Computed values

crystal; symmetry; theory; N(E) within ~0.4 eV of E_F [states/eV per atom]
tetragonal Ta4CuGa; I422, tetragonal; r2SCAN+SOC; 0.656